{"compound": "tetragonal intermetallic Fe2Co2Ni", "space_group": "I4mm", "method": "DFT (PBEsol)", "V/N [Å³ per atom]": 11}